{"formula": "Zr2MnCoIr2Al2", "sg": "P-4m2, No. 115", "xc": "r2SCAN meta-GGA", "states at the Fermi level [per eV per atom]": 0.26}
{"formula": "La2Pd5Sn2", "sg": "P4/mmm, No. 123", "xc": "r2SCAN meta-GGA", "states at the Fermi level [per eV per atom]": 0.47}
{"formula": "Sr3Fe2ZrO9", "sg": "P-3m1", "xc": "r2SCAN+U", "states at the Fermi level [per eV per atom]": 0.056}
{"formula": "La2MgSb4", "sg": "P-4m2, No. 115", "xc": "r2SCAN+rVV10", "states at the Fermi level [per eV per atom]": 0.22}
{"formula": "Re6CoPd", "sg": "P-6m2, No. 187", "xc": "r2SCAN meta-GGA", "states at the Fermi level [per eV per atom]": 0.51}
{"formula": "CaAuZn2", "sg": "Cmcm, No. 63", "xc": "r2SCAN meta-GGA", "states at the Fermi level [per eV per atom]": 0.47}
{"formula": "LaYAu2Ga2", "sg": "P-3m1, No. 164", "xc": "r2SCAN meta-GGA", "states at the Fermi level [per eV per atom]": 0.44}
{"formula": "CaScNi2P2", "sg": "P-3m1, No. 164", "xc": "r2SCAN meta-GGA", "states at the Fermi level [per eV per atom]": 0.27}
{"formula": "MgNi2Ir", "sg": "Cmmm, No. 65", "xc": "r2SCAN meta-GGA", "states at the Fermi level [per eV per atom]": 0.85}
{"formula": "La2RhIr3As4", "sg": "P-4m2, No. 115", "xc": "r2SCAN meta-GGA", "states at the Fermi level [per eV per atom]": 0.53}
{"formula": "YFeB14", "sg": "Imma, No. 74", "xc": "r2SCAN meta-GGA", "states at the Fermi level [per eV per atom]": 0.086}
{"formula": "Mn4GaAl5", "sg": "C2/m, No. 12", "xc": "r2SCAN meta-GGA", "states at the Fermi level [per eV per atom]": 0.42}
{"formula": "La2YB10O19", "sg": "C2, No. 5", "xc": "r2SCAN meta-GGA", "states at the Fermi level [per eV per atom]": 0.18}
{"formula": "Ba2Au6Ga", "sg": "P-3m1, No. 164", "xc": "r2SCAN meta-GGA", "states at the Fermi level [per eV per atom]": 0.34}
{"formula": "LaY2Mg3Rh2Pt", "sg": "Amm2, No. 38", "xc": "r2SCAN meta-GGA", "states at the Fermi level [per eV per atom]": 0.58}
{"formula": "ZrRhGa", "sg": "P6_3/mmc, No. 194", "xc": "r2SCAN meta-GGA", "states at the Fermi level [per eV per atom]": 0.61}
{"formula": "La4Zn3Si", "sg": "P4/mmm, No. 123", "xc": "r2SCAN meta-GGA", "states at the Fermi level [per eV per atom]": 0.95}
{"formula": "Tm2Fe12P7", "sg": "P-6", "xc": "r2SCAN meta-GGA", "states at the Fermi level [per eV per atom]": 0.52}
{"formula": "MnNb3S6", "sg": "P6_322, No. 182", "xc": "r2SCAN meta-GGA", "states at the Fermi level [per eV per atom]": 0.33}
{"formula": "Sr3Ga2Al2", "sg": "C2/m", "xc": "r2SCAN meta-GGA", "states at the Fermi level [per eV per atom]": 0.47}
{"formula": "Hf5Co2Au", "sg": "I4/mcm, No. 140", "xc": "r2SCAN meta-GGA", "states at the Fermi level [per eV per atom]": 0.83}
{"formula": "Mg3Cu2Zn7", "sg": "R-3m, No. 166", "xc": "r2SCAN meta-GGA", "states at the Fermi level [per eV per atom]": 0.19}
{"formula": "FeRu3", "sg": "Pmm2, No. 25", "xc": "r2SCAN meta-GGA", "states at the Fermi level [per eV per atom]": 0.77}
{"formula": "Y2Rh5CuB2", "sg": "P4/mbm, No. 127", "xc": "r2SCAN meta-GGA", "states at the Fermi level [per eV per atom]": 0.47}
{"formula": "NaBa4Mn2O9", "sg": "P321, No. 150", "xc": "r2SCAN+U", "states at the Fermi level [per eV per atom]": 0.55}
{"formula": "Y2RhIrSi4", "sg": "Amm2, No. 38", "xc": "r2SCAN meta-GGA", "states at the Fermi level [per eV per atom]": 0.40}
{"formula": "La2Zn5Ge", "sg": "Cmcm, No. 63", "xc": "r2SCAN meta-GGA", "states at the Fermi level [per eV per atom]": 0.47}
{"formula": "LaNi6Zn6", "sg": "Immm, No. 71", "xc": "r2SCAN meta-GGA", "states at the Fermi level [per eV per atom]": 0.48}
{"formula": "Ba6BiS2I3", "sg": "C2/m, No. 12", "xc": "r2SCAN+rVV10", "states at the Fermi level [per eV per atom]": 0.38}
{"formula": "La6Rh3C", "sg": "P21/c", "xc": "r2SCAN meta-GGA", "states at the Fermi level [per eV per atom]": 0.68}
{"formula": "SrMg2ZnSi", "sg": "I4mm, No. 107", "xc": "r2SCAN meta-GGA", "states at the Fermi level [per eV per atom]": 0.30}
{"formula": "CeCu2Al3", "sg": "P6/mmm", "xc": "r2SCAN meta-GGA", "states at the Fermi level [per eV per atom]": 0.40}